{"compound": "TiTa2Sn2C2", "space_group": "P-3m1", "method": "r2SCAN", "density [g/cm³]": 9.61, "cohesive energy [eV/atom]": 6.52, "states at Fermi level [per eV per atom]": 0.471}
{"compound": "LuMn23Co24", "space_group": "I4/mmm", "method": "r2SCAN", "density [g/cm³]": 8.45, "energy above competing phases [meV/atom]": 92, "cohesive energy [eV/atom]": 4.10, "states at Fermi level [per eV per atom]": 0.74}
{"compound": "NbGa2", "space_group": "I4_1/amd", "method": "r2SCAN", "density [g/cm³]": 7.99, "energy above competing phases [meV/atom]": 39, "cohesive energy [eV/atom]": 4.38, "states at Fermi level [per eV per atom]": 0.34}
{"compound": "KLaTe2", "space_group": "R-3m", "method": "r2SCAN+rVV10", "density [g/cm³]": 4.69, "cohesive energy [eV/atom]": 4.28}
{"compound": "Fe2Cr3O12", "space_group": "Pbcn", "method": "r2SCAN+U+rVV10", "density [g/cm³]": 3.15, "energy above competing phases [meV/atom]": 19}
{"compound": "ordered CaSe0.5S0.5", "space_group": "Pmmn", "method": "r2SCAN", "density [g/cm³]": 3.19, "energy above competing phases [meV/atom]": 93, "cohesive energy [eV/atom]": 4.71}
{"compound": "K2UW2O10", "space_group": "Pnma", "method": "r2SCAN", "density [g/cm³]": 6.01, "energy above competing phases [meV/atom]": -9, "cohesive energy [eV/atom]": 6.08}
{"compound": "trirutile-type nickel tantalate", "method": "r2SCAN", "density [g/cm³]": 8.45, "energy above competing phases [meV/atom]": -32, "cohesive energy [eV/atom]": 6.87}
{"compound": "Ta17S2", "space_group": "I4/mmm", "method": "r2SCAN+rVV10", "density [g/cm³]": 15.59, "energy above competing phases [meV/atom]": 22, "cohesive energy [eV/atom]": 8.01, "states at Fermi level [per eV per atom]": 0.96}
{"compound": "CuSb2Te", "space_group": "R-3m", "method": "r2SCAN+D4", "density [g/cm³]": 6.45, "states at Fermi level [per eV per atom]": 0.427}
{"compound": "Mg2UN3", "space_group": "C2/m", "method": "r2SCAN", "density [g/cm³]": 7.41, "energy above competing phases [meV/atom]": 28, "cohesive energy [eV/atom]": 5.18}
{"compound": "RuPtGa3", "space_group": "I4mm", "method": "r2SCAN", "density [g/cm³]": 11.68, "energy above competing phases [meV/atom]": 121, "cohesive energy [eV/atom]": 4.52, "states at Fermi level [per eV per atom]": 0.36}
{"compound": "TiSi2O6", "space_group": "C2", "method": "r2SCAN+U", "density [g/cm³]": 2.58}
{"compound": "CsSc2Zr2N5", "space_group": "R-3m", "method": "r2SCAN", "density [g/cm³]": 5.68, "energy above competing phases [meV/atom]": 24, "cohesive energy [eV/atom]": 6.12}
{"compound": "Pt3Cu2Ga2", "space_group": "Ibam", "method": "r2SCAN", "density [g/cm³]": 13.93, "energy above competing phases [meV/atom]": 72, "cohesive energy [eV/atom]": 4.79, "states at Fermi level [per eV per atom]": 0.34}
{"compound": "GaNb5O12", "space_group": "P-1", "method": "r2SCAN", "density [g/cm³]": 5.84, "energy above competing phases [meV/atom]": 30, "cohesive energy [eV/atom]": 6.53}
{"compound": "MnP-type FeP", "space_group": "Pnma", "method": "r2SCAN", "density [g/cm³]": 6.36, "energy above competing phases [meV/atom]": -74, "cohesive energy [eV/atom]": 4.47, "states at Fermi level [per eV per atom]": 0.10, "experiment": "density 6.07 g/cm³ (orthorhombic)"}
{"compound": "LaScZr2S6", "space_group": "C2/m", "method": "r2SCAN", "density [g/cm³]": 4.25, "energy above competing phases [meV/atom]": 60, "cohesive energy [eV/atom]": 5.78, "states at Fermi level [per eV per atom]": 0.34}
{"compound": "Mn3H13P7O17", "space_group": "P1", "method": "r2SCAN+U+rVV10", "density [g/cm³]": 2.12, "energy above competing phases [meV/atom]": 35}
{"compound": "Th3Ge5", "space_group": "P-62m", "method": "r2SCAN", "density [g/cm³]": 9.42, "energy above competing phases [meV/atom]": 56, "cohesive energy [eV/atom]": 5.33, "states at Fermi level [per eV per atom]": 0.61}
{"compound": "Ca4Al2Sb2Te3", "space_group": "P6_3/mmc", "method": "r2SCAN+rVV10", "density [g/cm³]": 4.21, "cohesive energy [eV/atom]": 3.95}
{"compound": "RbNa(HNO3)6(NO3)2", "space_group": "R3", "method": "r2SCAN+D3", "density [g/cm³]": 1.90, "energy above competing phases [meV/atom]": 20}
{"compound": "W5Al8", "space_group": "I4/m", "method": "r2SCAN", "density [g/cm³]": 9.45, "energy above competing phases [meV/atom]": 194, "cohesive energy [eV/atom]": 5.25, "states at Fermi level [per eV per atom]": 0.47}
{"compound": "Cs2CaF4", "space_group": "I4/mmm", "method": "r2SCAN", "density [g/cm³]": 4.23, "energy above competing phases [meV/atom]": -2, "cohesive energy [eV/atom]": 4.49}